Simulation summary

compound & space group & method & remark & result & expt. \\
\hline
CsHg$_{8}$ & I4/mmm, tetragonal & the RPA on formation and cohesion (on r2SCAN's orbitals) & - & formation energy in the random phase approximation -0.15 eV/atom & - \\
rock-salt LaN & - & the RPA on formation and cohesion (on r2SCAN's orbitals) & - & formation energy in the random phase approximation -1.367 eV/atom & formation enthalpy = -1.55 eV/atom (298 K) \\
L21 Ni$_{2}$HfGa & - & the RPA on formation and cohesion (on r2SCAN's orbitals) & - & formation energy in the random phase approximation -0.54 eV/atom; E$_{coh}$ (RPA) 4.94 eV/atom & - \\
LaMgAg & P$\bar{6}$2m, hexagonal & the RPA on formation and cohesion (on r2SCAN's orbitals) & - & formation energy in the random phase approximation -0.23 eV/atom & - \\
anti-Ruddlesden-Popper Sr4Sb2O & I4/mmm & the RPA on formation and cohesion (on r2SCAN's orbitals) & - & formation energy in the random phase approximation -1.81 eV/atom; E$_{coh}$ (RPA) 3.81 eV/atom & - \\
CoAl6 & Cmcm & the RPA on formation and cohesion (on r2SCAN's orbitals) & from ferromagnetic hcp Co & formation energy in the random phase approximation -0.18 eV/atom & - \\
rock-salt SnSe & Fm-3m & the RPA on formation and cohesion (on r2SCAN's orbitals) & from white Sn & formation energy in the random phase approximation -0.449 eV/atom & SnSe (Pnma): formation enthalpy = -88.7 kJ/mol (298.15 K) \\
Mg$_{3}$ZnS$_{4}$ & Pmn2$_{1}$, orthorhombic & the RPA on formation and cohesion (on r2SCAN's orbitals) & - & formation energy in the random phase approximation -1.541 eV/atom; E$_{coh}$ (RPA) 3.56 eV/atom & - \\
BaSr4O5 & R-3m & the RPA on formation and cohesion (on r2SCAN's orbitals) & - & formation energy in the random phase approximation -2.97 eV/atom; E$_{coh}$ (RPA) 4.99 eV/atom & - \\
AlSiTe & R-3m & the RPA on formation and cohesion (on r2SCAN's orbitals) & - & formation energy in the random phase approximation -0.37 eV/atom; E$_{coh}$ (RPA) 3.68 eV/atom & - \\
BaSn3S4 & Pm & the RPA on formation and cohesion (on r2SCAN's orbitals) & from white Sn & formation energy in the random phase approximation -1.00 eV/atom & - \\
BaTe2O6 & Cmcm & the RPA on formation and cohesion (on r2SCAN's orbitals) & - & formation energy in the random phase approximation -1.72 eV/atom; E$_{coh}$ (RPA) 4.05 eV/atom & - \\
AlSiS & R$\bar{3}$m, rhombohedral & the RPA on formation and cohesion (on r2SCAN's orbitals) & - & formation energy in the random phase approximation -0.75 eV/atom; E$_{coh}$ (RPA) 4.23 eV/atom & - \\
Hf2ZrO & Cc & the RPA on formation and cohesion (on r2SCAN's orbitals) & from hcp Zr & formation energy in the random phase approximation -1.44 eV/atom & - \\
Co3Ga & P63/mmc & the RPA on formation and cohesion (on r2SCAN's orbitals) & from ferromagnetic hcp Co & formation energy in the random phase approximation -0.034 eV/atom & - \\
Ti$_{3}$AlC$_{4}$ & Pm$\bar{3}$m, cubic & the RPA on formation and cohesion (on r2SCAN's orbitals) & from hcp Ti & formation energy in the random phase approximation -0.512 eV/atom & - \\
ScNi2Si2 & I4/mmm & the RPA on formation and cohesion (on r2SCAN's orbitals) & - & formation energy in the random phase approximation -0.70 eV/atom; E$_{coh}$ (RPA) 4.97 eV/atom & - \\
Ti$_{3}$S & I$\bar{4}$, tetragonal & the RPA on formation and cohesion (on r2SCAN's orbitals) & from hcp Ti & formation energy in the random phase approximation -0.84 eV/atom & - \\
K2CuAs & Cmcm & the RPA on formation and cohesion (on r2SCAN's orbitals) & - & formation energy in the random phase approximation -0.45 eV/atom & - \\
MgAl$_{2}$SiN$_{4}$ & Pmn2$_{1}$, orthorhombic & the RPA on formation and cohesion (on r2SCAN's orbitals) & - & formation energy in the random phase approximation -1.46 eV/atom; E$_{coh}$ (RPA) 5.38 eV/atom & - \\
TiVC & I-42d & the RPA on formation and cohesion (on r2SCAN's orbitals) & from hcp Ti & formation energy in the random phase approximation -0.58 eV/atom & - \\
RhSn$_{2}$ & I4/mcm, tetragonal & the RPA on formation and cohesion (on r2SCAN's orbitals) & from white Sn & formation energy in the random phase approximation -0.49 eV/atom & - \\
Zr$_{2}$CuSi$_{2}$ & C2/m, monoclinic & the RPA on formation and cohesion (on r2SCAN's orbitals) & from hcp Zr & formation energy in the random phase approximation -0.76 eV/atom & - \\
tetragonal TiH$_{2}$ & - & the RPA on formation and cohesion (on r2SCAN's orbitals) & from hcp Ti & formation energy in the random phase approximation -0.45 eV/atom & formation enthalpy = -144.3 kJ/mol (298.15 K) \\
Zr$_{2}$Mo$_{2}$C$_{3}$ & C2/m, monoclinic & the RPA on formation and cohesion (on r2SCAN's orbitals) & from hcp Zr & formation energy in the random phase approximation -0.63 eV/atom & - \\
Sr2ZnN2 & I4/mmm & the RPA on formation and cohesion (on r2SCAN's orbitals) & - & formation energy in the random phase approximation -0.67 eV/atom; E$_{coh}$ (RPA) 3.41 eV/atom & - \\
Zr$_{3}$Zn & Pm$\bar{3}$m, cubic & the RPA on formation and cohesion (on r2SCAN's orbitals) & from hcp Zr & formation energy in the random phase approximation -0.10 eV/atom & - \\
LaHgGa & P6$_{3}$mc, hexagonal & the RPA on formation and cohesion (on r2SCAN's orbitals) & - & formation energy in the random phase approximation -0.632 eV/atom & - \\
Na$_{6}$OTe$_{2}$ & Fm$\bar{3}$m, cubic & the RPA on formation and cohesion (on r2SCAN's orbitals) & - & formation energy in the random phase approximation -1.18 eV/atom; E$_{coh}$ (RPA) 2.62 eV/atom & - \\
InZr$_{2}$Te$_{4}$ & P2/m, monoclinic & the RPA on formation and cohesion (on r2SCAN's orbitals) & from fcc In and hcp Zr & formation energy in the random phase approximation -0.83 eV/atom & - \\
CsCl-type FeCo & - & the RPA on formation and cohesion (on r2SCAN's orbitals) & from ferromagnetic hcp Co & formation energy in the random phase approximation -0.122 eV/atom & - \\
defect chalcopyrite HgGa2S4 & I-4 & the RPA on formation and cohesion (on r2SCAN's orbitals) & - & formation energy in the random phase approximation -0.70 eV/atom; E$_{coh}$ (RPA) 3.10 eV/atom & - \\